Computed values

ordered AlP$_{0.5}$As$_{0.25}$Sb$_{0.25}$ in Pmm2, #25, under uniaxial strain of +1% in the [010] direction | SevenNet-l3i5 (machine-learned potential) | energy relative to the unstrained cell 0.625 meV/atom | uniaxial stress, positive in tension 0.849 GPa
rocksalt CsCl in Fm-3m, #225, under uniaxial strain of -1% in the [110] direction | revPBE+D3 | energy relative to the unstrained cell 0.238 meV/atom | uniaxial stress, positive in tension -0.170 GPa
KNbO$_3$ in P4mm, #99, -2.25% uniaxial deformation along [110], cell otherwise fixed | WC | energy relative to the unstrained cell 7.037 meV/atom | uniaxial stress, positive in tension -7.954 GPa
AgCuAl$_2$ in P2/m, #10, (001)-plane biaxial strain: +1.2% | EAM (force field) (remark: doubtful: it relaxed to a cell whose proportions differ from the given one's by over 8%) | energy relative to the unstrained cell 2.753 meV/atom | mean in-plane stress, positive in tension 2.275 GPa
MgZn4S4Se in R3m, +4.5% uniaxial strain along [0001] | MACE-MPA-0 (machine-learned potential) | energy relative to the unstrained cell 13.47 meV/atom | uniaxial stress, positive in tension 4.470 GPa
In4Ga3AlN8 in P-4, +3% biaxial strain in the (001) plane | GFN1-xTB (tight binding) | energy relative to the unstrained cell 9.093 meV/atom | mean in-plane stress, positive in tension 3.246 GPa
Na$_5$Sb$_5$P$_6$H$_2$ in Cm, #8, under +1.5% shear between [100] and [010] | PET-OMat-S (machine-learned potential) | energy relative to the unstrained cell 0.193 meV/atom | shear stress 0.173 GPa
OsAl$_2$ in I4/mmm, #139, (001)-plane biaxial strain: -0.8% | PET-OMAD-S (machine-learned potential) | energy relative to the unstrained cell 1.850 meV/atom | mean in-plane stress, positive in tension -2.709 GPa
ordered Sn$_{0.5}$Si$_{0.5}$O$_2$ in Pc, #7, (001)-plane biaxial strain: +2% | PBEsol | energy relative to the unstrained cell 2.682 meV/atom | mean in-plane stress, positive in tension 1.352 GPa
ceria (CeO$_2$), (111)-plane biaxial strain: +2% | SevenNet-0 (machine-learned potential) | energy relative to the unstrained cell 6.206 meV/atom | mean in-plane stress, positive in tension 3.572 GPa
TaPt$_3$ in Pmmn, #59, (001)-plane biaxial strain: -3% | PET-OMat-S (machine-learned potential) | energy relative to the unstrained cell 40.20 meV/atom | mean in-plane stress, positive in tension -14.16 GPa
HfZr2TiN4 in P2/m, +3.6% biaxial strain in the (001) plane, other dimensions held | PET-OMAD-S (machine-learned potential) | energy relative to the unstrained cell 46.65 meV/atom | mean in-plane stress, positive in tension 17.38 GPa